Computed values

When an In atom (bonded to 5 O; to 6 O without the defect; 3.77 Å from the defect) at interstitial H (charge -1; as a hydroxyl; nearest metals Zn at 2.2 Å, Zn at 2.4 Å, Zn at 2.5 Å, In at 2.7 Å and In at 2.7 Å) in amorphous In-Zn mixed oxide with a molar In-to-Zn ratio of 1:2 is calculated with DFT-r2SCAN (remark: such values missed their lab check, which had only other elements; a learned potential made the glass; metals trap two of the electrons, and in HSE06 such forms are almost never as stable as charge +1; includes a lasting rearrangement of the glass), the quadrupole coupling constant C_Q of ¹¹⁵In is 200 MHz and the asymmetry η$_Q$ of the quadrupole coupling tensor is 0.41.
When SiGe (F-43m) with Be on 1.56% of the Si sites (3.7×10²⁰ cm⁻³) (ordered alloy, periodic array of neutral dopants, at the undoped r2SCAN lattice, no spin-orbit coupling) is calculated with DFT-r2SCAN (remark: not checked against measurements), the M$_{rms}$·V$_{cell}$ for dopant scattering of holes (q = 0.49 Å⁻¹, states 0.26 eV from E$_v$) is 72 eV Å³.
We ran optB88-vdW//rev-vdW-DF2 on Mo(PF$_3$)* → Mo* + PF$_3$* on the Mo/N-terminated β-Mo$_2$N(001) surface (remark: the same calculation in rev-vdW-DF2 missed its lab check; further bonds break past the saddle; the top lies below the separated reactants or products) and found that its activation energy (E$_a$) relative to the adsorbed reactant state is 0.19 eV.
We ran r2SCAN+rVV10 on a vacant O site near the interface of orthorhombic-phase HfO$_2$(100) on amorphous SiO$_2$ (1.9 Å into the amorphous SiO2 from interface 1, total charge 0, reaction: Si-Si + H2O → Si-OH + H-Si) (remark: one path at one site in one model; the bonds that change differ from those named; not checked against measurements) and found that its ΔE‡ (forward) is 2.20 eV, its activation energy of the reverse reaction is 1.69 eV and its energy of reaction (final minus initial state) is 0.51 eV.